Computed values

| crystal | case | theory | remark | result |
|---|---|---|---|---|
| gas-phase dissociation ZnCl(hfac) → Zn(hfac) + Cl | hfac: hexafluoroacetylacetonato | B2GP-PLYP-D3(BJ)//ωB97X-D3(BJ) | not checked against measurements | D_0 4.38 eV |
| CH3CH(CH2)OH adsorbed on the Co(0001) surface | - | optB88-vdW//rev-vdW-DF2 | the same calculation in rev-vdW-DF2 missed its lab check | formation energy taking CH4(g), H2O(g) and H2(g) as reference states 2.07 eV |
| w-aluminium nitride | Al-site P (P_Al), charge +1, spin 1/2, about Cs symmetry, nucleus: Al with 4 N at 1.87 to 1.95 Å, 3.13 Å from the atom with the most spin, mean of 2 alike | DD-PBE0 on HSE06 geometries | this charge is never the stable one | e²qQ/h of ²⁷Al 7.78 MHz; spin-up minus spin-down electron count in the atom's Voronoi cell 0.012 electrons |
| adlayer of NiCp on Al/Ni-terminated NiAl(110) | simulation cell of 1.64 nm² in the surface plane | r2SCAN+rVV10//rev-vdW-DF2 | not checked against measurements | mean energy of formation per adsorbate from Ni(s), CH4(g) and H2(g) at 0.6 per nm² 5.65 eV; mean energy of formation per adsorbate from Ni(s), CH4(g) and H2(g) at 1.2 per nm² 5.67 eV; mean energy of formation per adsorbate from Ni(s), CH4(g) and H2(g) at 1.8 per nm² 5.69 eV; mean energy of formation per adsorbate from Ni(s), CH4(g) and H2(g) at 2.4 per nm² 5.71 eV; mean energy of formation per adsorbate from Ni(s), CH4(g) and H2(g) at 3.0 per nm² 5.83 eV; mean energy of formation per adsorbate from Ni(s), CH4(g) and H2(g) at 3.7 per nm² 6.02 eV |